Computed values

1. Ca3SnN in Pm-3m: DFT (r2SCAN) principal EFG component Vzz at the Ca site -8.14 ×10²¹ V/m², Ca-site field-gradient asymmetry parameter 0.00, Ca quadrupolar coupling magnitude 8.03 MHz, highest zero-field quadrupole resonance frequency of the Ca nuclei 1.72 MHz, principal EFG component Vzz at the Sn site 0.00 ×10²¹ V/m², principal EFG component Vzz at the N site 0.00 ×10²¹ V/m²
2. TlAgSnF6 in P312: DFT (r2SCAN) principal EFG component Vzz at the F site 10.4 ×10²¹ V/m², F-site field-gradient asymmetry parameter 0.38